compound & case & functional & remark & result \\
\hline
Q³ α-cristobalite SiO$_{2}$(101) surface (4.9 SiOH nm⁻²) & band of the Si-O stretch of OH bonded to Si (mixed with the bend of OH bonded to Si; motion of the slab's own bonds; 5 modes per cell) at the reacting site after the step Hf-O-H* + AlMe3 → Hf-O-AlMe2* + CH4 (earlier: HfCl4 binds at O-H and loses Cl as HCl, then H2O replaces the grafted group's Cl with OH, releasing HCl (three times)), 1.6 nm² surface cell & r²SCAN+rVV10 & such values missed their lab check in r2SCAN+rVV10; the product may have lower forms & harmonic wave number of the lowest-energy mode in the band 927 1/cm; maximum harmonic wavenumber among the band's modes 1000 1/cm; band position in the harmonic approximation with the electric vector perpendicular to the surface 947 1/cm; harmonic vibrational wavenumber for polarisation in the surface plane 941 1/cm \\
pristine bixbyite In$_{2}$O$_{3}$(111) & etch step *InBr + HBr(g) → *InBr-Br + H (on 1 O), where Br is shared with In (HBr splitting its H-Br bond; once the site has reacted with 1 HBr), cell area 1.78 nm² & r²SCAN+rVV10 & not checked against measurements; no saddle was found & activation barrier with respect to the path's initial configuration 0.00 eV \\
monoclinic hafnia & (In$_{Hf}$–Y$_{Hf}$) defect complex, charge -1, spin 1/2, about C1 symmetry, nucleus: O with 4 Hf at 2.14 to 2.26 Å, 2.69 Å from the atom with the most spin & r²SCAN on HSE06 geometries & this charge is never the stable one; in a test radical the isotropic part was over 25% off the all-electron value & ¹⁷O isotropic hyperfine coupling constant -5.43 MHz; anisotropic ¹⁷O hyperfine coupling constant b (A∥ = a + 2b) -5.73 MHz \\
β-Si$_{3}$N$_{4}$(10-10) (NH$_{2}$: 4.5 nm⁻², NH: 4.5 nm⁻²) & etch step (*N)SiF3 + HF(g) + HF(g) → *NH + HF(g) + SiF4(g) (HF breaking the last Si-N back bond, with a second HF as the proton's relay; once the site has reacted with 2 HF; the site also has a dative bond to *NH2), cell area 1.32 nm² & rev-vdW-DF2//r²SCAN+rVV10 & not checked against measurements & reaction energy from separated reactants to separated products -0.39 eV \\
[Mg(C$_{10}$H$_{12}$N$_{2}$O$_{8}$)(H$_{2}$O)]2- (solvent: water) & distorted octahedral, singlet, ligand bound by 2 amine N and 3 carboxyl O; ligand, in any protonation state: ethylenediaminetetraacetate & B3LYP-D4/C-PCM with no outer waters & - & Mg–O(carboxy) bond length, shortest 2.037 Å; largest distance from Mg to a coordinated carboxyl O atom 2.065 Å; d$_{min}$(Mg–Namine) 2.218 Å; longest Mg–N(amine) distance of the ligand 2.335 Å; length of the Mg–O(aqua) bond 2.049 Å \\
aqueous cleavage of the Sn-O bond of Sn(CH3)(OH)2-OSn(OH)2CH3 (a cluster model of a tin-oxo resist) by HO2⁻ (keeping its O-O bond) & 3 additional explicit H₂O, etchant at 1 mol L⁻¹, path starting with binding of the new group at the metal center & ωB97M-V/SMD//B3LYP-D4 & this method missed its lab check; a lower path may exist; the metal has fewer neighbors than in many solids, so may react far more easily than its film; the metal may hold too few waters; ωB97M-V's barriers on metals are below measured ones; forms with a further bridge, which can be much lower, were left out & decadic logarithm of the Eyring–Polanyi rate per bond in s⁻¹ at 25 °C with etchant at 1 mol dm⁻³ 6.7 \\
a-In-Zn-O (cation ratio In:Zn = 1:5) & O atom (bonded to 4 Zn; 3.15 Å from the defect) at an O vacancy holding two H (charge +2; as one H on metal and a hydroxyl; the missing O was bonded to 2 In and 2 Zn; nearest metals Zn at 1.9 Å, Zn at 1.9 Å, In at 2.6 Å, In at 2.9 Å and Zn at 3.3 Å) & r2SCAN & such values missed their lab check; a learned potential made the glass; the sign means little, as η is near 1 & ¹⁷O quadrupole coupling C_Q (eQV_zz/h) 2.25 MHz; quadrupolar asymmetry parameter η$_{Q}$ 0.92 \\
Rh(111) (clean surface) & Cl atom (bonded to In, and to Rh of the surface; one of 3 alike) of intact adsorbed InCl3, adsorption density 1.01 nm⁻² & r²SCAN ΔSCF on r²SCAN+rVV10 geometries & not checked against measurements; at best metastable, as a reacted form is lower & Cl 2p3/2 BE shift (after adding the work function of the surface without adsorbates, reference: Cl attached to In in InCl$_{3}$ vapor) -3.11 eV; Cl 2p3/2 BE shift, initial-state part (adsorbate-free surface WF added, reference: Cl bonded to In in gas-phase InCl$_{3}$) -0.03 eV; Cl 2p3/2 BE shift due to final-state effects, referenced to Cl bound to In in InCl$_{3}$ vapor (WF of the adsorbate-free surface added to the BE) -3.08 eV \\
zircon-type hafnium silicate & (P$_{Si}$–Va$_{Si}$) defect complex, charge -3, atom: Si with 6 O at 1.79 to 1.81 Å, part of the defect & HSE06 ΔSCF on r²SCAN geometries & such values missed their lab check; the frozen core may make Si's shifts 10 to 20% too large & Si 2p core-level binding energy shift from the defect-free crystal -0.91 eV \\
gaseous Zn(NCO) & name: (isocyanato)zinc & binary-encounter-Bethe (BEB) theory on G0W0 levels//ωB97X-D3(BJ) & not checked against measurements & electron-impact ionization rate constant (Maxwellian EEDF, T$_{e}$ = 2 eV) 2.3e-16 m³/s; electron-impact ionization rate constant (Maxwellian EEDF, T$_{e}$ = 3 eV) 1.7e-15 m³/s; electron-impact ionization rate constant (Maxwellian EEDF, T$_{e}$ = 5 eV) 1e-14 m³/s; electron-impact ionization rate constant (Maxwellian EEDF, T$_{e}$ = 10 eV) 5.1e-14 m³/s \\
a-In-Zn-O (cation ratio In:Zn = 5:1) & O atom (bonded to 2 In and 2 Zn; 3.39 Å from the defect) at interstitial H (charge +1; as a hydroxyl; nearest metals In at 2.4 Å, In at 2.6 Å, Zn at 2.8 Å, In at 2.8 Å and In at 2.8 Å) & r2SCAN & such values missed their lab check; a learned potential made the glass & ¹⁷O quadrupole coupling C_Q (eQV_zz/h) 2.19 MHz; quadrupolar asymmetry parameter η$_{Q}$ 0.80 \\
Al substituting for Ti at the Σ3 (112)[1-10] symmetric tilt grain boundary in rock-salt TiN & areal solute density 1/0.88 nm⁻² & PBEsol & not checked against measurements & minimum segregation energy over all sites, relative to a substitutional site in bulk TiN (negative if bound) -0.12 eV \\